First-principles data

With r2SCAN with HSE06 band edges, we obtain for S on the O site (S$_{\mathrm{O}}$) in monoclinic Sr$_2$Bi$_2$O$_2$S$_3$ (C2/m) (defect formation energy minimized over growth conditions) (remark: further charges may be stable) a formation energy with Fermi level at valence band top (charge 0) of 1.32 eV. Calculations on Si on V's site in V2WO8 (Cm) (site 2a at 0.38 0 0.21, in the growth that favours it most) with r2SCAN with HSE06 band edges yield a formation energy with Fermi level at valence band top (charge +3) of -0.50 eV, a formation energy with Fermi level at valence band top (charge +2) of -0.26 eV, a formation energy with Fermi level at valence band top (charge 0) of 2.92 eV and a formation energy with Fermi level at valence band top (charge -1) of 4.54 eV. With r2SCAN with HSE06 band edges, we obtain for Bi on Y's site in YBiO3 (Pnma) (in the growth that favours it most) (remark: further charges may be stable) a formation energy with Fermi level at valence band top (charge +1) of -0.14 eV. Calculations on N replacing O (N$_{\mathrm{O}}$) in trigonal La$_3$Ga$_5$SnO$_{14}$ (P321) (Wyckoff position 6g (0.08, 0.23, 0.76), chemical potential limit giving the lowest defect formation energy) with r2SCAN with HSE06 band edges (remark: By its imaginary polar vibration the perfect crystal would distort at 0 K, and these numbers are for the undistorted form) yield a formation energy with Fermi level at valence band top (charge +2) of -0.44 eV. With r2SCAN with HSE06 band edges, we obtain for N replacing S (N$_{\mathrm{S}}$) in PbFCl-type YSF (defect formation energy minimized over growth conditions) a formation energy with Fermi level at valence band top (charge +2) of 1.05 eV. With r2SCAN with HSE06 band edges, we obtain for Si replacing Zr (Si$_{\mathrm{Zr}}$) in polar orthorhombic ZrO$_2$ (defect formation energy minimized over growth conditions) (remark: further charges may be stable) a formation energy with Fermi level at valence band top (charge +4) of -1.01 eV, a formation energy with Fermi level at valence band top (charge +3) of -0.28 eV, a formation energy with Fermi level at valence band top (charge +2) of 0.49 eV and a formation energy with Fermi level at valence band top (charge +1) of 1.67 eV. Calculations on S on N's site in InN (F-43m) (in equilibrium with the phases into which the crystal would decompose) with r2SCAN with HSE06 band edges (remark: further charges may be stable; Its formation energy is below zero at every Fermi level, so either the crystal takes up this defect in bulk, or a competing phase that would limit it isn't listed) yield a formation energy with Fermi level at valence band top (charge +1) of -0.75 eV and a formation energy with Fermi level at valence band top (charge 0) of -0.28 eV. With r2SCAN+rVV10 with HSE06 band edges, we obtain for Sn replacing Te (Sn$_{\mathrm{Te}}$) in orthorhombic Te$_2$SeO$_7$ (Pmn2$_1$) (chemical potentials set by the host's decomposition products) (remark: further charges may be stable) a formation energy with Fermi level at valence band top (charge 0) of 1.04 eV. With r2SCAN with HSE06 band edges, we obtain for a vacancy on the Nb sublattice (V$_{\mathrm{Nb}}$) in cubic Ba$_2$TmNbO$_6$ (Fm$\bar{3}$m) (defect formation energy minimized over growth conditions) a formation energy with Fermi level at valence band top (charge +3) of 1.83 eV, a formation energy with Fermi level at valence band top (charge +2) of 3.50 eV, a formation energy with Fermi level at valence band top (charge +1) of 5.16 eV and a formation energy with Fermi level at valence band top (charge -1) of 8.00 eV. With r2SCAN with HSE06 band edges, we obtain for Mn replacing Zn (Mn$_{\mathrm{Zn}}$) in rhombohedral Zn$_2$SeS (R3m) (Wyckoff site 3a, (x, y, z) = (0, 0, 0), atomic chemical potentials minimizing the defect formation energy) a formation energy with Fermi level at valence band top (charge +2) of 1.04 eV, a formation energy with Fermi level at valence band top (charge +1) of 0.38 eV and a formation energy with Fermi level at valence band top (charge 0) of 0.27 eV. Calculations on Mg replacing In (Mg$_{\mathrm{In}}$) in rhombohedral ZnInGaO$_4$ (R3m) (defect formation energy minimized over growth conditions) with r2SCAN with HSE06 band edges yield a formation energy with Fermi level at valence band top (charge +1) of 2.05 eV. With r2SCAN with HSE06 band edges, we obtain for V on Al's site in θ-Al2O3 (C2/m) (site 4i at 0.34 0 0.18, in the growth that favours it most) (remark: further charges may be stable) a formation energy with Fermi level at valence band top (charge +2) of -3.25 eV, a formation energy with Fermi level at valence band top (charge +1) of -2.25 eV, a formation energy with Fermi level at valence band top (charge 0) of 0.33 eV and a formation energy with Fermi level at valence band top (charge -1) of 5.16 eV. With r2SCAN+rVV10 with HSE06 band edges, we obtain for erbium at the germanium position in germanium monoxide (Pca2₁) (in the growth that favours it most) (remark: further charges may be stable) a formation energy with Fermi level at valence band top (charge -3) of 9.46 eV. With r2SCAN with HSE06 band edges, we obtain for Nb replacing Ti (Nb$_{\mathrm{Ti}}$) in rhombohedral CaSc$_2$TiO$_6$ (R3) (defect formation energy minimized over growth conditions) (remark: further charges may be stable) a formation energy with Fermi level at valence band top (charge +1) of -3.80 eV, a formation energy with Fermi level at valence band top (charge 0) of 0.61 eV and a formation energy with Fermi level at valence band top (charge -1) of 6.64 eV. With r2SCAN with HSE06 band edges, we obtain for La replacing Ba (La$_{\mathrm{Ba}}$) in rhombohedral Ba$_2$SrWO$_6$ (R$\bar{3}$) (defect formation energy minimized over growth conditions) (remark: further charges may be stable) a formation energy with Fermi level at valence band top (charge +1) of -2.98 eV and a formation energy with Fermi level at valence band top (charge 0) of 0.86 eV. With r2SCAN+rVV10 with HSE06 band edges, we obtain for the Zr self-interstitial (Zr$_{\mathrm{i}}$) in monoclinic ZrMo$_2$O$_8$ (C2/m) (defect formation energy minimized over growth conditions) a formation energy with Fermi level at valence band top (charge +4) of -8.01 eV, a formation energy with Fermi level at valence band top (charge +3) of -5.10 eV and a formation energy with Fermi level at valence band top (charge +1) of 1.66 eV. Calculations on Sb on Sn's site in Ca2TiSnSi2O10 (P-1) (in the growth that favours it most) with r2SCAN with HSE06 band edges yield a formation energy with Fermi level at valence band top (charge 0) of 0.64 eV. With r2SCAN with HSE06 band edges, we obtain for C replacing N (C$_{\mathrm{N}}$) in triclinic Hf$_2$ON$_2$ (P1) (Wyckoff site 1a, (x, y, z) = (0.98, 0.2, 0.92), atomic chemical potentials minimizing the defect formation energy) a formation energy with Fermi level at valence band top (charge 0) of 2.85 eV and a formation energy with Fermi level at valence band top (charge -1) of 4.08 eV. With r2SCAN with HSE06 band edges, we obtain for Mo replacing vanadium (Mo$_{\mathrm{V}}$) in orthorhombic LiVO$_2$(TeO$_3$) (P2$_1$2$_1$2$_1$) (defect formation energy minimized over growth conditions) (remark: further charges may be stable) a formation energy with Fermi level at valence band top (charge +1) of -2.09 eV and a formation energy with Fermi level at valence band top (charge 0) of 0.44 eV. With r2SCAN with HSE06 band edges, we obtain for O on N's site in Mg2GaSbN4 (Pmn21) (site 2a at 0 0.34 0.13, in equilibrium with the phases into which the crystal would decompose) (remark: further charges may be stable) a formation energy with Fermi level at valence band top (charge +1) of -0.31 eV. With r2SCAN with HSE06 band edges, we obtain for Ni on Ta's site in Sr2YTaO6 (P21/c) (in the growth that favours it most) (remark: further charges may be stable) a formation energy with Fermi level at valence band top (charge +2) of 0.25 eV. With r2SCAN with HSE06 band edges, we obtain for N on O's site in orthorhombic-I HfO2 (Pbca) (site 8c at 0.13 0.71 0.37, in the growth that favours it most) a formation energy with Fermi level at valence band top (charge +3) of -2.50 eV, a formation energy with Fermi level at valence band top (charge +2) of -1.11 eV, a formation energy with Fermi level at valence band top (charge 0) of 2.25 eV and a formation energy with Fermi level at valence band top (charge -1) of 4.63 eV. Calculations on Co replacing Ti (Co$_{\mathrm{Ti}}$) in tetragonal BaTiO$_3$ (P4mm) (defect formation energy minimized over growth conditions) with r2SCAN with HSE06 band edges (remark: By its imaginary polar vibration the perfect crystal would distort at 0 K, and these numbers are for the undistorted form) yield a formation energy with Fermi level at valence band top (charge 0) of 1.18 eV, a formation energy with Fermi level at valence band top (charge -1) of 2.20 eV, a formation energy with Fermi level at valence band top (charge -2) of 3.86 eV and a formation energy with Fermi level at valence band top (charge -3) of 6.92 eV. With r2SCAN+rVV10 with HSE06 band edges, we obtain for a vacancy on the O sublattice (V$_{\mathrm{O}}$) in monoclinic Se$_2$O$_5$ (P2$_1$/c) (defect on 4e at 0.21, 0.61, 0.88, at the chemical potentials of the phases the host would decompose to) (remark: From another starting structure this defect rearranged the whole cell, so a lower form exists, its energies are upper limits, and its levels may be wrong) a formation energy with Fermi level at valence band top (charge +2) of -1.69 eV and a formation energy with Fermi level at valence band top (charge +1) of -0.55 eV. With r2SCAN with HSE06 band edges, we obtain for W vacancy in La6WO12 (R-3) (in the growth that favours it most) a formation energy with Fermi level at valence band top (charge -2) of 10.43 eV. Calculations on N on O's site in Sr2GeO4 (P21/c) (site 4e at 0.28 0.52 0.06, in the growth that favours it most) with r2SCAN with HSE06 band edges yield a formation energy with Fermi level at valence band top (charge +1) of 0.20 eV. With r2SCAN with HSE06 band edges, we obtain for W replacing Nb (W$_{\mathrm{Nb}}$) in trigonal Ba$_3$MgNb$_2$O$_9$ (P$\bar{3}$m1) (defect formation energy minimized over growth conditions) (remark: further charges may be stable) a formation energy with Fermi level at valence band top (charge +1) of -3.35 eV, a formation energy with Fermi level at valence band top (charge 0) of 0.24 eV and a formation energy with Fermi level at valence band top (charge -1) of 4.64 eV. With r2SCAN+rVV10 with HSE06 band edges, we obtain for Nb on W's site in WOF4 (I4) (in the growth that favours it most) (remark: further charges may be stable) a formation energy with Fermi level at valence band top (charge 0) of 2.58 eV and a formation energy with Fermi level at valence band top (charge -1) of 5.15 eV. With r2SCAN with HSE06 band edges, we obtain for Cl on O's site in BaZrO3 (R-3c) (in the growth that favours it most) (remark: further charges may be stable) a formation energy with Fermi level at valence band top (charge +1) of -1.50 eV. Calculations on Cl replacing O (Cl$_{\mathrm{O}}$) in monoclinic C$_6$H$_4$CsNO$_3$ (P2$_1$/c) (defect on 4e at 0.14, 0.49, 0.16, at the chemical potentials of the phases the host would decompose to) with r2SCAN+rVV10 with HSE06 band edges (remark: further charges may be stable) yield a formation energy with Fermi level at valence band top (charge +1) of 0.94 eV. Calculations on Nb replacing Zr (Nb$_{\mathrm{Zr}}$) in orthorhombic NaRhZrO$_4$ (Imma) (defect formation energy minimized over growth conditions) with r2SCAN with HSE06 band edges yield a formation energy with Fermi level at valence band top (charge +1) of -0.86 eV, a formation energy with Fermi level at valence band top (charge 0) of 1.07 eV and a formation energy with Fermi level at valence band top (charge -1) of 3.25 eV. With r2SCAN with HSE06 band edges, we obtain for Nb replacing Zr (Nb$_{\mathrm{Zr}}$) in monoclinic Pb$_5$Zr$_4$TiO$_{15}$ (Cm) (Wyckoff site 2a, (x, y, z) = (0.45, 0, 0.32), atomic chemical potentials minimizing the defect formation energy) (remark: further charges may be stable) a formation energy with Fermi level at valence band top (charge +1) of -2.55 eV.